Calculated properties

Task: estimate the sX-LDA result for a (0001) slab of CdSb<sub>2</sub> [No. 164] (21.9-Å-thick slab).
Answer: calculated bandgap energy 0.0 eV

Task: estimate the r²SCAN result for V<sub>2</sub>In<sub>2</sub>O<sub>7</sub> [No. 12].
Answer: speed of sound (shear waves, polycrystal) 3.142 km s⁻¹ and elastic Debye temperature θ<sub>D</sub> 443.7 K

Task: estimate the PBEsol result for a (001) slab of Pd<sub>3</sub>Mn<sub>2</sub> [No. 139] (15.5-Å-thick slab) (remark: not the ground state).
Answer: net magnetic moment μ 1.8 μB per atom

Q: What does SOGGA11 give for silver replacing platinum (Ag<sub>Pt</sub>) (4-fold site) in Pt<sub>3</sub>RuSr<sub>2</sub>Ge<sub>4</sub> [No. 115] (1/9 substitution)?
A: The energy of substitution is 1.5 eV.

Q: What does r²SCAN give for the (010) surface of CsH2I [Pmmn] (11.1 Å film)?
A: The distance between the top and bottom atomic planes of the slab is 12.27 angstrom and the shortest interatomic distance is 0.745 angstrom.

Task: estimate the r²SCAN+rVV10 result for a sheet of Hf2ZrSn2S10 [Cm] (2 layers).
Answer: calculated E<sub>g</sub>^dir 1.501 eV

Q: What does r²SCAN give for BiZn<sub>2</sub>Sr<sub>2</sub>AsF<sub>2</sub> [No. 74]?
A: The conduction-band effective mass is 0.20 m_e.

Q: What does rVV10 give for ordered Hf<sub>0.6</sub>Ti<sub>0.4</sub>Se<sub>1.8</sub>Te<sub>0.2</sub> [No. 156]?
A: The electronic density of states near the Fermi level (within about 0.4 eV) is 0.278 states/eV per atom.

Q: What does r²SCAN+SOC give for Ge1 Rh2 Si1 Sr1 [Cmme, no. 67]?
A: The electronic density of states near the Fermi level (within about 0.4 eV) is 0.481 states/eV per atom.

Q: What does r²SCAN+rVV10 give for potassium replacing scandium (K<sub>Sc</sub>) in monoclinic wolframite NbScO<sub>4</sub> (1/8 substitution)?
A: The energy of substitution is 10.3 eV.

Q: What does r²SCAN give for Sb substituting for Co in Co2C [Pnnm] (1 in 16)?
A: The electronic density of states near the Fermi level (within about 0.4 eV) is 0.785 states/eV per atom.

Q: What does HSE06 give for Zn<sub>2</sub>CuBa [No. 166] (remark: doubtful: it includes the strain energy of another functional's geometry)?
A: The ΔH<sub>f</sub> is -0.1 eV/atom.

Q: What does vdW-DF3-opt2 give for Hf<sub>5</sub>Si<sub>3</sub> [No. 162]?
A: The electronic density of states near the Fermi level (within about 0.4 eV) is 0.490 states/eV per atom.

Task: estimate the PBEsol result for the (100) surface of AgSbS2 [Pnma] (15.4 Å film).
Answer: surface energy σ 0.4 J/m²

Task: estimate the r²SCAN result for silicon replacing titanium (Si<sub>Ti</sub>) in RhTi<sub>2</sub> [No. 139] (1/18 substitution).
Answer: energy of substitution -0.4 eV

Task: estimate the optB88-vdW result for TiSi<sub>2</sub>C<sub>3</sub> [No. 44].
Answer: calculated largest energy gap near the Fermi level 1.117 eV and calculated gap between the highest occupied and lowest unoccupied levels 1.117 eV